First-principles data

When monoclinic SnMgPb₂Se₄ [P2/m] is calculated with DFT (r2SCAN) (remark: doubtful: the gap is so narrow that the bands may be crossed or inverted), the calculated bandgap energy is 0.05 eV.
We ran PET-MAD-S 1.6 (machine-learned potential) on GaZn5 [P-3m1] and found that its E_form is 0.04 eV atom⁻¹.
When hexagonal ordered WSe₁.₅Te₀.₅ [P6̄m2] is calculated with HSE06+D3(BJ), the cell volume per atom is 19.9 Å³ per atom.
When trigonal ZnMg₂P₂ [P3m1] is calculated with DFT (PBEsol) (remark: doubtful: two programs disagree under PBEsol), the isotropic average of the lattice thermal conductivity tensor at 300 K is 2.123 W m⁻¹ K⁻¹ and the c-axis phonon thermal conductivity κph at T = 300 K is 1.456 W m⁻¹ K⁻¹.
When rock-salt TiC [Fm-3m] (+1.5% uniaxial strain along [001], other dimensions held) is calculated with hybrid DFT (HSE06), the lowest zone-centre optic mode frequency (negative when imaginary) is 488.8 cm^-1.
When orthorhombic ordered Cd₀.₅Zn₀.₅Te [Pmm2] ((001) plane strained biaxially by +2%, remaining dimensions unchanged) is calculated with hybrid DFT (HSE06), the calculated smallest direct gap is 1.592 eV, the strain-induced change in total energy is 7.141 meV/atom and the average in-plane stress (tensile positive) is 1.708 GPa.
We ran PET-OMat-S (machine-learned potential) on hexagonal AuLi₂As [P6₃/mmc] and found that its E_form is -0.58 eV atom⁻¹.
When tetragonal WV₄C₄ [I4/m] is calculated with PET-OMAD-S (machine-learned potential), the E_form is -0.51 eV atom⁻¹.
We ran mBEEF on monoclinic ordered Cs₀.₅K₀.₅BeBr₃ [Cm] ((100) plane strained biaxially by -1.5%) and found that its cell volume per atom is 33.2 Å³ per atom.
We ran hybrid DFT (HSE06) on TiCuAl [P63/mmc] and found that its electronic density of states near the Fermi level (within about 0.2 eV) is 0.677 states/eV per atom.
When PbGe2Si7 [R3m] is calculated with MS-B86bl (remark: doubtful: it includes the strain energy of another functional's geometry), the E_form is 0.16 eV atom⁻¹.
We ran hybrid DFT (HSE06) on tetragonal Rh₃P₂ [P4̄m2] and found that its cell volume per atom is 13.6 Å³ per atom.
We ran DFT (r2SCAN) on monoclinic ordered Cu₂Sn₀.₅Ge₀.₅S₃ [Cm] and found that its maximum zone-centre phonon frequency ω_max of the modelled cell is 377.9 cm^-1 and its ΔH_mix relative to Cu₂GeS₃ (Imm2) and Cu₂SnS₃ (Imm2) is 3.039 meV/atom.
When trigonal Al₂SrC₂ [P3̄m1] is calculated with DFT (r2SCAN), the lowest zone-centre optic mode frequency (negative when imaginary) is 145.3 cm^-1, the isotropic average of the lattice thermal conductivity tensor at 300 K is 21.27 W m⁻¹ K⁻¹, the phonon thermal conductivity perpendicular to the c-axis at 300 K is 24.58 W m⁻¹ K⁻¹ and the Tr(κL)/3 at 300 K with zero isotopic mass variance is 21.47 W m⁻¹ K⁻¹.
When cubic Ir₃Cr [Pm3̄m] ((110) plane strained biaxially by +0.75%) is calculated with DFT (PBEsol), the electronic density of states near the Fermi level (within about 0.2 eV) is 0.721 states/eV per atom, the mean Fermi speed is 5.581 10⁵ m/s, the electron spin polarization in an energy window around EF is 41.00 %, the max. atomic spin moment ms is 1.670 μB, the strain-induced change in total energy is 3.675 meV/atom and the average in-plane stress (tensile positive) is 5.733 GPa.
When orthorhombic InZn₂AgSr [Imm2] is calculated with DFT (PBEsol) (remark: without LO-TO splitting), the highest phonon wavenumber at q = 0 (without LO–TO splitting) is 176 cm^-1.
When tetragonal Co₂LaB₂ [I4/mmm] ((001) plane strained biaxially by -3%) is calculated with MACE-MPA-0 (machine-learned potential), the lowest zone-centre optic mode frequency (negative when imaginary) is 132.0 cm^-1.
We ran r2SCAN50+SOC on monoclinic ordered Cs₀.₂K₀.₄Rb₀.₄F [C2/m] (remark: doubtful: it includes the strain energy of another functional's geometry) and found that its ΔH_mix relative to CsRb₄F₅ (C2/m) and CsK₄F₅ (C2/m) is 2.977 meV/atom.
We ran MS-B86bl on WGe [P213] (-3% uniaxial strain along [111]) and found that its electronic density of states near the Fermi level (within about 0.2 eV) is 0.597 states/eV per atom.
We ran PET-OMat-S (machine-learned potential) on trigonal Al₃Cu₂ [P3̄m1] and found that its lowest zone-centre optic mode frequency (negative when imaginary) is 118.0 cm^-1.
When triclinic Pt₂Te₂Cl₃F [P1] is calculated with GAM (remark: doubtful), the ⟨ε∞⟩ is 9.078 and the static refractive index n(0) averaged over directions is 3.013.
We ran hybrid DFT (HSE06) on rhombohedral PbB₂HfSe₆ [R3̄] and found that its lowest zone-centre optic mode frequency (negative when imaginary) is 22.44 cm^-1.
When RbMoTeO6 [P312] (+0.5% uniaxial strain along [0001]) is calculated with DFT (r2SCAN), the calculated bandgap energy is 0.00 eV.
When Zn7SeS5Te [Cm] is calculated with Stillinger-Weber (force field), the G_VRH is 32.40 GPa, the VRH Young's modulus is 86.30 GPa, the maximum zone-centre phonon frequency ω_max of the modelled cell is 453.6 cm^-1, the ΔH_mix relative to Zn₇Se₆Te (Imm2) and Zn₇S₆Te (Imm2) is 3.536 meV/atom, the νH is 0.332 and the longitudinal wave speed cL in a polycrystal is 5.340 km s⁻¹.